Computed values

When an iron atom occupying a silicon lattice site in 4H-SiC (hexagonal Si position in the 4H lattice, charge q = -1, 5 unpaired e⁻, free-carrier scattering omitted, defects at 1E20/cm3, directional avg.) is calculated with PBEsol (partly with r²SCAN force constants) + T-matrix and Boltzmann transport (remark: the same calculation in r2SCAN missed its lab check on dopants that give free carriers; the defect's scattering is probably a little low; leaves out scattering by the defect's spin or reorientation), the lattice thermal conductivity reduction at 300 K is 49 % and the added lattice thermal resistivity Δ(1/κL) at 300 K is 2.3 m K/kW.